Calculated properties

Compound & Space group & Method & Result \\
\hline
YbTcIrSi2 & I-4m2 & DFT (r2SCAN) & energy of formation -0.88 eV per atom \\
CoThBr & P-3m1 & r²SCAN+rVV10 & states at Fermi level with spin-orbit coupling 0.15 per eV per atom \\
La3Rh2 & R-3c & DFT (r2SCAN) & states at the Fermi level per eV per atom of its element (La 5d) 0.53; states at the Fermi level per eV per atom of its element (La 4f) 0.056; states at the Fermi level per eV per atom of its element (Rh 4d) 0.13 \\
Cs2NaPbF6 & Fm-3m & DFT (r2SCAN) & mean electron mass 3.10 electron masses \\
BiNiO(AsO4) & P-1 & r²SCAN+U & gap slope with pressure -9.4 meV/GPa; theoretical gap slope with log volume 0.69 eV; theoretical least direct gap slope with log volume 1.30 eV; log moment slope with log volume -0.01; hydrostatic bulk modulus 73.3 GPa \\
CrRh2Zn & Fm-3m & DFT (r2SCAN) & volume 13.4 Å³ per atom \\
Cs2Zn3O4 & Ibam & r²SCAN + SOC & valence spin splitting 0.00 meV; valence spin splitting coefficient α 0.00 eV Å; conduction spin splitting 0.00 meV; conduction spin splitting coefficient α 0.00 eV Å \\
Rb5SI2Br & Cmcm & r²SCAN+rVV10 & nearest neighbours (Rb–S) 3.15 Å; nearest neighbours (Rb–Br) 3.26 Å; nearest neighbours (Rb–I) 3.73 Å \\
Co2Ni3Ir & Cmmm & DFT (r2SCAN) & net moment 1.18 μB per atom \\
Ag2SnTeS2 & Cmc2_1 & r²SCAN+rVV10 & bulk modulus 51 GPa \\
EuVF6 & R-3 & r²SCAN+U & mean Bader basin volume (Eu) 16.6 Å³; mean Bader basin volume (V) 7.2 Å³; mean Bader basin volume (F) 16.3 Å³ \\
BaAg3Au & I4mm & DFT (r2SCAN) & absorption of a small sphere in water (400 to 700 nm) 36 μm²/μm³; absorption of a small sphere in water (700 to 1350 nm) 5.9 μm²/μm³ \\